crystal; symmetry; case; functional; remark; defect formation enthalpy ΔHf [eV]
TiNb2Al9; C2/m, monoclinic; Va_Al^{×} (site 2 of 5), 36-atom supercell, elemental reference states; DFT-PBE; -; 2.7
InCu7O4; C2/m, monoclinic; In_Cu^{×} (site 3 of 4), 24-atom supercell, elemental reference states; DFT-PBEsol; doubtful: it includes the strain energy of another functional's geometry; -0.3
Ti3IrSi4; Pm; neutral Ti vacancy (site 2 of 3), 32-atom cell, from the pure elements; DFT-r2SCAN; -; 1.6
ordered Cd0.5Zn0.5S0.5Se0.5; Cm, monoclinic; Se_Cd^{×} (site 1 of 3), 36-atom supercell, elemental reference states; PBE+D3; doubtful: it includes the strain energy of another functional's geometry; 2.8
Mg3Sn; P63/mmc, hexagonal; Sn_Mg^{×}, supercell of 24 atoms, under tin-rich conditions; DFT-r2SCAN; -; 0.1
Hf2ZrS6; P-3m1, trigonal; Va_Hf^{×}, 36-atom supercell, elemental reference states; vdW-DF-cx; doubtful: it includes the strain energy of another functional's geometry; 9.1
gallium(III) phosphide; R-3m, rhombohedral; P_i^{×}, supercell of 28 atoms, under gallium-rich conditions; DFT-PBEsol; doubtful; 3.3
InGa2N3; P3m1; neutral N vacancy (site 3 of 6), 36-atom cell, from the pure elements; DFT-PBE; doubtful: it includes the strain energy of another functional's geometry; 1.0
ordered GaAs0.75P0.25; Cm, monoclinic; Va_Ga^{×} (site 2 of 4), 32-atom supercell, elemental reference states; r2SCAN+D3(BJ); doubtful: it includes the strain energy of another functional's geometry; 3.8
ordered HfSe1.5Te0.5; P3m1, trigonal; Se_Te^{×}, 24-atom supercell, elemental reference states; DFT (LDA); doubtful: it includes the strain energy of another functional's geometry; -0.7
ordered Hf0.25Zr0.75O2; Pmm2, orthorhombic; Va_O^{×} (site 6 of 6), 24-atom supercell, elemental reference states; DFT (LDA); -; 6.7
ZrTiH2; Pmmm; neutral Zr vacancy, 32-atom cell, from the pure elements; DFT-PBEsol; -; 2.4
ordered WS0.25Se1.75; Pm, monoclinic; Va_W^{×} (site 2 of 4), 24-atom supercell, elemental reference states; PET-OMat-S (machine-learned potential); doubtful: it includes the strain energy of another functional's geometry; 4.7
hexagonal BTO; -; Va_Ti^{×} (site 2 of 2), 30-atom supercell, elemental reference states; DFT-PBE; -; 14.4
zinc silicate phase II; -; Li_i^{×}, 28-atom supercell, elemental reference states; MACE-MPA-0+D3(BJ) (machine-learned potential); -; -0.3
CSi4; C2/m; neutral C-on-Si antisite (site 2 of 4), 30-atom cell, Si-rich; r2SCAN+rVV10; -; -1.2